Calculated properties

Sr2SeCl2 (P-3m1) by r²SCAN+rVV10 → calculated density 3.72 g/cm³, signed distance to the hull of all other phases (positive above) 35 meV per atom, atomization energy per atom 4.52 eV atom⁻¹
trigonal ScTi₆Cl₁₆ (P-3m1) by r²SCAN+rVV10 → calculated density 3.08 g/cm³, signed distance to the hull of all other phases (positive above) 37 meV per atom, atomization energy per atom 4.36 eV atom⁻¹, density of states at the Fermi level 0.27 per eV per atom
HfTiO4 (I-4m2) by r2SCAN meta-GGA → calculated density 6.32 g/cm³, signed distance to the hull of all other phases (positive above) 46 meV per atom, atomization energy per atom 7.25 eV atom⁻¹; vs expt.: HfTiO4 (Pbcn): density 7.21 g/cm³
monoclinic PtGa₂I₈ (C2/m) by rev-vdW-DF2 → calculated density 5.21 g/cm³, signed distance to the hull of all other phases (positive above) 17 meV per atom
tetragonal CuZn₂GaS₄ (I-42m) by r²SCAN+rVV10 → calculated density 4.32 g/cm³, signed distance to the hull of all other phases (positive above) 3 meV per atom, atomization energy per atom 3.69 eV atom⁻¹
rhombohedral LaUO₄ (R-3m) by DFT (PBE) → calculated density 8.69 g/cm³, signed distance to the hull of all other phases (positive above) -38 meV per atom, atomization energy per atom 7.25 eV atom⁻¹, density of states at the Fermi level 0.68 per eV per atom
KLaMo2O8 (I-4) by r2SCAN meta-GGA → calculated density 4.66 g/cm³, signed distance to the hull of all other phases (positive above) -36 meV per atom, atomization energy per atom 5.87 eV atom⁻¹
NaSrAs (P63/mmc) by r2SCAN meta-GGA → calculated density 3.83 g/cm³, signed distance to the hull of all other phases (positive above) 80 meV per atom, atomization energy per atom 2.90 eV atom⁻¹
monoclinic Cu₇Sn₃S₁₀ (C2) by DFT (PBE) → calculated density 4.60 g/cm³, signed distance to the hull of all other phases (positive above) 4 meV per atom, atomization energy per atom 3.58 eV atom⁻¹, density of states at the Fermi level 0.30 per eV per atom
tetragonal YFe₂Ge₂ (I4/mmm) by r2SCAN meta-GGA → calculated density 6.87 g/cm³, signed distance to the hull of all other phases (positive above) -29 meV per atom, atomization energy per atom 4.72 eV atom⁻¹, density of states at the Fermi level 0.32 per eV per atom
rhombohedral Ca₄CoO₅ (R-3m) by r²SCAN+U+rVV10 → calculated density 3.91 g/cm³, signed distance to the hull of all other phases (positive above) 29 meV per atom
orthorhombic MnPtO₄ (Fdd2) by r2SCAN meta-GGA → calculated density 8.73 g/cm³, atomization energy per atom 4.68 eV atom⁻¹
AgTe2 (Pa-3) by r2SCAN meta-GGA → calculated density 6.98 g/cm³, signed distance to the hull of all other phases (positive above) 11 meV per atom, atomization energy per atom 2.51 eV atom⁻¹, density of states at the Fermi level 0.59 per eV per atom
tetragonal MgSiSe₃ (I-42d) by r²SCAN+rVV10 → calculated density 3.71 g/cm³, atomization energy per atom 3.80 eV atom⁻¹
hexagonal Cu₅Fe₃S₆Cl₂ (P6₃mc) by r2SCAN meta-GGA → calculated density 4.22 g/cm³, signed distance to the hull of all other phases (positive above) 11 meV per atom, atomization energy per atom 3.92 eV atom⁻¹
orthorhombic RbOH·4H₂O (Cmm2) by r²SCAN+rVV10 → calculated density 2.40 g/cm³, signed distance to the hull of all other phases (positive above) 31 meV per atom, atomization energy per atom 3.56 eV atom⁻¹
tetragonal ZrAsTe (P4/nmm) by r²SCAN+rVV10 → calculated density 7.30 g/cm³, signed distance to the hull of all other phases (positive above) 52 meV per atom, atomization energy per atom 4.83 eV atom⁻¹, density of states at the Fermi level 0.33 per eV per atom
TaNbBi2 (P21/m) by DFT (PBE) → calculated density 11.19 g/cm³, atomization energy per atom 4.99 eV atom⁻¹, density of states at the Fermi level 0.96 per eV per atom
hexagonal VZn₂ (P6/mmm) by DFT (PBE) → calculated density 6.93 g/cm³, signed distance to the hull of all other phases (positive above) 86 meV per atom, atomization energy per atom 2.50 eV atom⁻¹, density of states at the Fermi level 0.72 per eV per atom
MnCo2B (Cmcm) by r2SCAN meta-GGA → calculated density 7.80 g/cm³, signed distance to the hull of all other phases (positive above) 21 meV per atom, atomization energy per atom 4.98 eV atom⁻¹, density of states at the Fermi level 0.45 per eV per atom
orthorhombic Sr₄Fe₄O₁₁ (Pmm2) by r2SCAN meta-GGA → calculated density 5.40 g/cm³, signed distance to the hull of all other phases (positive above) 14 meV per atom, atomization energy per atom 5.34 eV atom⁻¹
cubic Li₃Rh₃Bi₄ (Fm-3m) by r2SCAN meta-GGA → calculated density 6.09 g/cm³, signed distance to the hull of all other phases (positive above) 369 meV per atom, atomization energy per atom 3.04 eV atom⁻¹
Co2O(PO4) (P4122) by r²SCAN+U → calculated density 4.36 g/cm³, signed distance to the hull of all other phases (positive above) 29 meV per atom
cubic OsAlSi (P2₁3), no spin by DFT (PBE) → calculated density 8.19 g/cm³, atomization energy per atom 5.28 eV atom⁻¹, density of states at the Fermi level 0.46 per eV per atom